Computed values

parallel bilayer of PtSe2 on GaSe midway between AbbA BcA and AbbA CaB stacking, sites lettered from the bottom, anions in capitals, strained to a common lattice by r2SCAN+rVV10 (remark: not checked against measurements) => stacking energy relative to AbbA BcA 15.63 meV per unit cell, distance from the top atomic plane of the lower layer to the bottom atomic plane of the upper layer 3.302 Å, electrostatic potential jump from the vacuum below to the vacuum above -142.4 mV
a parallel bilayer of SnS2 on GaS in AbbA AbC stacking, sites lettered from the bottom, anions in capitals, strained to a common lattice by LDA (remark: not checked against measurements) => stacking energy relative to AbbA BcA 58.94 meV per unit cell, distance from the top atomic plane of the lower layer to the bottom atomic plane of the upper layer 3.654 Å, electrostatic potential jump from the vacuum below to the vacuum above -37.0 mV
parallel bilayer of HfS2 on GaS with its upper layer shifted 7/12 of the cell's long diagonal from AbbA AbC stacking, sites lettered from the bottom, anions in capitals, strained to a common lattice, AbbA BcA is at 1/3 by r2SCAN+rVV10 (remark: not checked against measurements) => stacking energy relative to AbbA BcA 15.92 meV per unit cell, distance from the top atomic plane of the lower layer to the bottom atomic plane of the upper layer 3.205 Å, electrostatic potential jump from the vacuum below to the vacuum above 1.5 mV
parallel bilayer of CdI2-type CaCl2 on InSe midway between AbbA BcA and AbbA CaB stacking, sites lettered from the bottom, anions in capitals, strained to a common lattice by r2SCAN+rVV10 (remark: not checked against measurements) => stacking energy relative to AbbA BcA 14.48 meV per unit cell, distance from the top atomic plane of the lower layer to the bottom atomic plane of the upper layer 3.231 Å, electrostatic potential jump from the vacuum below to the vacuum above 73.7 mV